DFT results

Formula  Symmetry  System  Functional  Result
AuSn2  Fm-3m, no. 225  -  DFT-HSE06  N(E) within ~0.4 eV of EF 0.420 states/eV per atom
FePdNi4  P-3m1, no. 164  2/2 superlattice  PBEsol+SOC  N(E) within ~0.4 eV of EF 1.331 states/eV per atom; largest on-site spin moment 2.522 μB; largest orbital moment magnitude on any atom 0.064 μB
La2Pd2Ga4SiGe  Pmn2_1, no. 31  2/2 superlattice  DFT-r2SCAN  N(E) within ~0.4 eV of EF 0.269 states/eV per atom
AgIn  Pnma, no. 62  -  MS0  N(E) within ~0.4 eV of EF 0.302 states/eV per atom
LiIr2Sn2  Pmmn, no. 59  -  optB88-vdW  N(E) within ~0.4 eV of EF 0.415 states/eV per atom
ZrRh  Cmmm, no. 65  -  DFT (LDA)  N(E) within ~0.4 eV of EF 0.887 states/eV per atom
Ba3PtPd4Au4  P2, no. 3  2/2 superlattice  r2SCAN+SOC  N(E) within ~0.4 eV of EF 0.303 states/eV per atom
FeRuP2  Imm2, no. 44  -  DFT-r2SCAN  N(E) within ~0.4 eV of EF 0.517 states/eV per atom